Calculated properties

formula; system; theory; remark; ¹¹⁵In quadrupolar coupling constant C_Q [MHz]; electric field gradient asymmetry parameter
low-density amorphous structure of InGaZnO₄ at 5.53 grams per cubic centimetre; "In atom (bonded to 6 O; to 5 O without the defect; 2.69 Å from the defect) at interstitial H (charge +1; as a hydroxyl; nearest metals Zn at 2.6 Å, In at 2.7 Å, In at 2.8 Å, Ga at 3.2 Å and Ga at 3.2 Å)"; r2SCAN meta-GGA; "such values missed their lab check, which had only other elements; a learned potential made the glass; includes a lasting rearrangement of the glass"; -327; 0.17